DFT results

| formula | system | functional | remark | result |
|---|---|---|---|---|
| gaseous Mo(NtBu)(NH2)2⁻ | doublet, anion of: diamido(tert-butylimido)molybdenum | ωB97X-D3(BJ) | - | center-to-ligand d_min(Mo–N) 1.736 Å; longest Mo–N distance from the central atom to a ligand 2.018 Å; minimum N-Mo-N angle 119 °; largest nitrogen–molybdenum–nitrogen bond angle 120 ° |
| gaseous Mo(NtBu)2(NMe2)2⁻ | doublet, anion of: bis(tert-butylimido)bis(dimethylamido)molybdenum | ωB97X-D3(BJ) | - | center-to-ligand d_min(Mo–N) 1.767 Å; longest Mo–N distance from the central atom to a ligand 2.035 Å; minimum N-Mo-N angle 93 °; largest nitrogen–molybdenum–nitrogen bond angle 117 ° |
| gaseous Mo(Me-amd)⁻ | septet, anion of: (N,N'-dimethylacetamidinato)molybdenum | ωB97X-D3(BJ) | a ground state's spin is unsure | center-to-ligand d_min(Mo–N) 2.348 Å; longest Mo–N distance from the central atom to a ligand 2.353 Å; ∠N–Mo–N 57 ° |
| gaseous Mo(NtBu)2(NH2) | name: amidobis(tert-butylimido)molybdenum | ωB97X-D3(BJ) | - | center-to-ligand d_min(Mo–N) 1.731 Å; longest Mo–N distance from the central atom to a ligand 1.965 Å; minimum N-Mo-N angle 116 °; largest nitrogen–molybdenum–nitrogen bond angle 118 ° |
| gaseous Mo(NtBu)2(NH2)⁺ | singlet, cation of: amidobis(tert-butylimido)molybdenum | ωB97X-D3(BJ) | - | center-to-ligand d_min(Mo–N) 1.703 Å; longest Mo–N distance from the central atom to a ligand 1.912 Å; minimum N-Mo-N angle 105 °; largest nitrogen–molybdenum–nitrogen bond angle 111 ° |